DFT results

When LiRbK2OI2 in I4mm is calculated with DFT-LDA (remark: without LO-TO splitting), the highest-frequency Γ mode without LO–TO splitting is 637 1/cm.
When TiMo$_4$AlC$_2$ in P$\bar{6}$m2, hexagonal is calculated with DFT (PBEsol), the lowest optical phonon frequency at Γ (imaginary shown as negative) is 38.58 1/cm.
When Tl$_2$Pb$_2$S$_3$ in C2/m, monoclinic is calculated with DFT (r2SCAN), the mean Pb–neighbor distance (5 nearest neighbors) is 2.924 angstrom.
When Rb$_2$Li$_2$HfSe$_4$ in C222, orthorhombic is calculated with B3LYP+SOC, the calculated energy gap is 3.93 eV.
When MgTiCu$_2$ in P4/mmm, tetragonal is calculated with PET-OMat-S (machine-learned potential), the G$_{VRH}$ is 39.75 GPa, the E$_{VRH}$ is 103.5 GPa, the C$_{11}$ is 113.2 GPa, the C$_{12}$ is 80.12 GPa, the C$_{13}$ is 68.39 GPa and the C$_{33}$ is 127.1 GPa.
We ran hybrid DFT (HSE06) on ScGa2Zr3N6 in C2/m and found that its near-Fermi-level density of states (DOS, window half-width ≈ 0.4 eV) is 0.210 states/eV per atom, its highest zone-center phonon frequency of the computed cell is 603.1 1/cm and its excess enthalpy over a mechanical mixture of P4/mmm ScZrN$_2$ and P4/mmm GaZrN$_2$ is 18.27 meV per atom.
When Sn$_3$Ge$_2$Si in P3m1, trigonal is calculated with DFT-LDA, the cell volume per atom is 26.8 A^3/atom.
When Sr$_2$CaI$_6$ in P$\bar{6}$2m, hexagonal is calculated with DFT (PBEsol), the ΔH$_f$ is -1.84 eV atom⁻¹.